Calculated properties

At the r²SCAN level, CaIrZnAl [Cmc2_1] shows a nearest neighbours (Ir–Al) of 2.48 Å, a nearest neighbours (Ir–Zn) of 2.56 Å and a nearest neighbours (Ca–Ir) of 2.95 Å.